| crystal | symmetry | case | functional | result |
|---|---|---|---|---|
| Ni2GaBi | Pmc2_1, No. 26 | +1.2% uniaxial strain along [001] | DFT (LDA) | theoretical bandgap energy 0.00 eV |
| TeSe | P3221 | -1.6% biaxial strain in the (0001) plane | PBE+D3(BJ) | cell volume per atom 27.3 Å³ per atom |